DFT results

r²SCAN+rVV10 run on TiGeSe₃ in P-1 finished: electron effective mass at 3° from [1−10] = 1.2 m_0, electron effective mass at 3° from [110] = 3.0 m_0, conduction-band effective mass at 2° from the normal to the (001) plane = 26 m_0
r²SCAN run on Cd₂HgCs₃F₉ in P-3m1 finished: electron effective mass in the ab plane = 0.45 m_0, electron effective mass along c = 0.51 m_0
r²SCAN+rVV10 run on Sn₂GeSe₃ in P3m1 finished: electron effective mass in the ab plane = 0.17 m_0, electron effective mass along c = 0.15 m_0
r²SCAN run on PuNaRb₂O₄ in P2/m finished: electron effective mass along c = 11 m_0, conduction-band effective mass along b = 29 m_0
r²SCAN+U run on TiFr₃F₆ in Immm finished: electron effective mass along c = 0.93 m_0, conduction-band effective mass along b = 0.94 m_0, effective electron mass in the a direction = 0.95 m_0
r²SCAN run on Pr₃SiN₃Se₂ in R-3 finished: electron effective mass in the ab plane = 2.2 m_0, electron effective mass along c = 4.0 m_0
r²SCAN+rVV10 run on C₃H₇N₃O₄S in P2₁/c finished: electron m* at 8° relative to the a axis = 2.4 m_0, conduction-band effective mass at 8° from the normal to the (001) plane = 5.2 m_0, conduction-band effective mass along b = 7.1 m_0
r²SCAN+U run on Fe₁₂Co₂Zn₃O₂₄ in Imm2 finished: effective electron mass in the a direction = 2.9 m_0